B2GP-PLYP-D3(BJ)//ωB97X-D3(BJ) run on gas-phase ion-pair formation e⁻ + Hf(NMe2)3(NSi2H6) → Hf(NMe2)3⁺ + NSi2H6⁻ + e⁻ (remark: not checked against measurements) finished: thermochemical threshold energy at 0 K = 7.57 eV
r2SCAN-D4//ωB97X-D3(BJ) run on gas-phase dissociative ionization e⁻ + As(NH2)(NHtBu)2 → As(NH2)(NHtBu) + NHtBu⁺ (rearranged) + 2 e⁻ (remark: not checked against measurements) finished: thermochemical threshold energy at 0 K = 7.55 eV
CCSD(T)//ωB97X-D3(BJ) run on the gas-phase dissociative ionization e⁻ + Hf(MeCp)Me → HfMe⁺ + MeCp + 2 e⁻ (remark: not checked against measurements) finished: thermochemical threshold energy at 0 K = 10.77 eV
PBE0-D3(BJ)//ωB97X-D3(BJ) run on the gas-phase dissociative ionization e⁻ + SeCl(NHtBu) → Se(NHtBu) + Cl⁺ + 2 e⁻ (remark: not checked against measurements) finished: thermochemical threshold energy at 0 K = 15.56 eV
CCSD(T)//ωB97X-D3(BJ) run on process MgH(NiPr2)(g) + e⁻ → Mg(NiPr2)⁺(g, rearranged) + H(g) + 2e⁻ (remark: not checked against measurements) finished: thermochemical threshold energy at 0 K = 9.46 eV
ωB97M-V//ωB97X-D3(BJ) run on gas-phase ion-pair formation e⁻ + AsH2(NMe2) → AsH2⁻ + NMe2⁺ (rearranged) + e⁻ (remark: not checked against measurements) finished: thermochemical threshold energy at 0 K = 6.82 eV
CCSD(T)//ωB97X-D3(BJ) run on gas-phase dissociative ionization e⁻ + TeMe(OSiMe3) → Te(OSiMe3) + CH3⁺ + 2 e⁻ (remark: not checked against measurements) finished: thermochemical threshold energy at 0 K = 12.04 eV
PBE0-D3(BJ)//ωB97X-D3(BJ) run on gas-phase dissociative ionization e⁻ + WCl5(OtBu) → WCl5 + OtBu⁺ (rearranged) + 2 e⁻ (remark: not checked against measurements) finished: thermochemical threshold energy at 0 K = 8.84 eV